Calculated properties

compound  system  method  remark  Eth (thermochemical, 0 K) [eV]
the gas-phase dissociative electron attachment e⁻ + AlMe(NH3) → Al(NH3)⁻ (as loosely held pieces) + CH3  -  CCSD(T)//ωB97X-D3(BJ)  not checked against measurements  2.83
ion-pair production in the gas phase (e + RuO2Br → RuO2⁺ + Br⁻ + e)  -  PBE0-D3(BJ)//ωB97X-D3(BJ)  not checked against measurements  9.51
ion-pair production in the gas phase (e + BFCl2 → BCl2⁺ + F⁻ + e)  -  r²SCAN-D4//ωB97X-D3(BJ)  not checked against measurements  11.11
gas-phase dissociative ionization e⁻ + Fe(C4H6)(CO) → Fe(CO)⁺ + 1,3-C4H6 + 2 e⁻  ligand: butadiene  r²SCAN-D4//ωB97X-D3(BJ)  not checked against measurements  9.68
the gas-phase dissociative electron attachment e⁻ + CoCl(NH2) → Co(NH2) + Cl⁻  -  r²SCAN-D4//ωB97X-D3(BJ)  not checked against measurements; an electronic state is unsure  1.01
gas-phase dissociative ionization e⁻ + ZnMe2(thf) → ZnMe2⁺ + THF + 2 e⁻  thf: tetrahydrofuran  r²SCAN-D4//ωB97X-D3(BJ)  not checked against measurements  9.02
gas-phase dissociative ionization e⁻ + Ru(allyl)(CO)3 → Ru(allyl)(CO)2⁺ + CO + 2 e⁻  -  r²SCAN-D4//ωB97X-D3(BJ)  not checked against measurements  8.73
gas-phase ion-pair formation e⁻ + 1,3,5-C6H3F3 → C6H3F2⁺ (SMILES Fc1c[c]cc(F)c1) + F⁻ + e⁻  parent molecule: 1,3,5-trifluorobenzene  PBE0-D3(BJ)//ωB97X-D3(BJ)  not checked against measurements  11.09
gas-phase dissociative electron attachment e⁻ + Ir(NMe2)2 → Ir(NMe2)⁻ + NMe2  -  ωB97M-V//ωB97X-D3(BJ)  not checked against measurements  2.47
formation of [ZnCl]⁻ together with rearranged [NC4H8]⁺ by electron impact on ZnCl(NC4H8)(g)  ligand: pyrrolidino  ωB97M-V//ωB97X-D3(BJ)  not checked against measurements  5.82
gas-phase dissociative ionization e⁻ + iPr → CH3CH⁺ (rearranged) + CH3 + 2 e⁻  parent molecule: isopropyl radical  PBE0-D3(BJ)//ωB97X-D3(BJ)  not checked against measurements  11.56
the gas-phase dissociative electron attachment e⁻ + N2H2 → N2H + H⁻  parent molecule: diazene  CCSD(T)//ωB97X-D3(BJ)  not checked against measurements  1.95
gas-phase dissociative ionization e⁻ + GaMe2(SiH3) → GaMe(SiH3) + CH3⁺ + 2 e⁻  -  r²SCAN-D4//ωB97X-D3(BJ)  not checked against measurements  13.04
ion-pair production in the gas phase (e + WCl3(OH) → WCl2(OH)⁺ + Cl⁻ + e)  -  PBE0-D3(BJ)//ωB97X-D3(BJ)  not checked against measurements; a ground state's spin is unsure  7.91
the gas-phase ion-pair formation e⁻ + RuH(CO) → RuH⁻ + CO⁺ + e⁻  -  r²SCAN-D4//ωB97X-D3(BJ)  not checked against measurements  15.68
electron-impact fragmentation of CF3CH2CHF2 gas into a rearranged CHF2CHCF3⁺ cation and the atomic anion H⁻  parent molecule: 1,1,1,3,3-pentafluoropropane  B2GP-PLYP-D3(BJ)//ωB97X-D3(BJ)  not checked against measurements  12.96
gas-phase dissociative ionization e⁻ + Ni(CO)2(CNMe) → Ni(CO)(CNMe)⁺ + CO + 2 e⁻  CNMe: methyl isocyanide  r²SCAN-D4//ωB97X-D3(BJ)  not checked against measurements; the double hybrid and the other functionals disagree  8.81
gas-phase dissociative electron attachment e⁻ + Si(iPr)F3 → SiF3 + iPr⁻  -  PBE0-D3(BJ)//ωB97X-D3(BJ)  not checked against measurements  4.22
the gas-phase dissociative ionization e⁻ + iPrCpH → iPrCp + H⁺ + 2 e⁻  parent molecule: 1-isopropylcyclopentadiene  r²SCAN-D4//ωB97X-D3(BJ)  -  16.81
the gas-phase dissociative ionization e⁻ + Au(N2) → Au⁺ + N2 + 2 e⁻  -  CCSD(T)//ωB97X-D3(BJ)  not checked against measurements  9.18
gas-phase dissociative electron attachment e⁻ + HfCpH → HfH⁻ + Cp  -  PBE0-D3(BJ)//ωB97X-D3(BJ)  not checked against measurements; a ground state's spin is unsure; a structure keeps a stray imaginary mode  4.17
the gas-phase dissociative electron attachment e⁻ + GeCl4(NHMe2) → GeCl3(NHMe2) + Cl⁻  -  r²SCAN-D4//ωB97X-D3(BJ)  not checked against measurements  -0.40
the gas-phase dissociative ionization e⁻ + Ge(SH)2 → Ge(SH) + SH⁺ + 2 e⁻  -  PBE0-D3(BJ)//ωB97X-D3(BJ)  not checked against measurements  13.63
gas-phase dissociative electron attachment e⁻ + InMeF2 → InF2 + CH3⁻  -  CCSD(T)//ωB97X-D3(BJ)  not checked against measurements  2.70
gas-phase dissociative electron attachment e⁻ + SnH3(SiMe3) → SnH2(SiMe3) + H⁻  -  B2GP-PLYP-D3(BJ)//ωB97X-D3(BJ)  not checked against measurements  2.52
e + TaCl5(NH3) → NH3 + TaCl5+ + 2e (dissociative ionization, gas phase)  -  B2GP-PLYP-D3(BJ)//ωB97X-D3(BJ)  not checked against measurements  11.47
gas-phase dissociative ionization e⁻ + TeCl(NHMe) → TeCl + NHMe⁺ (rearranged) + 2 e⁻  -  B2GP-PLYP-D3(BJ)//ωB97X-D3(BJ)  not checked against measurements  8.14
the gas-phase dissociative ionization e⁻ + TaF5(thf) → TaF4(thf) + F⁺ + 2 e⁻  thf: tetrahydrofuran  PBE0-D3(BJ)//ωB97X-D3(BJ)  not checked against measurements  23.63
gas-phase dissociative electron attachment e⁻ + CoCp(N2) → Co(N2) + Cp⁻  -  B2GP-PLYP-D3(BJ)//ωB97X-D3(BJ)  not checked against measurements; a ground state's spin is unsure  2.08
dissociative electron attachment to gas-phase ReO3(NH2) yielding ReO2(NH2)⁻ + O  -  r²SCAN-D4//ωB97X-D3(BJ)  not checked against measurements  4.82
dissociative electron attachment to gas-phase IrO3 yielding O⁻ and IrO2  -  r²SCAN-D4//ωB97X-D3(BJ)  not checked against measurements  3.57
dissociative electron ionisation of an isolated NiPr2 molecule into (CH3)2CHNC(CH3)2⁺, atomic hydrogen and 2 outgoing electrons  parent molecule: diisopropylaminyl radical  ωB97M-V//ωB97X-D3(BJ)  not checked against measurements  9.30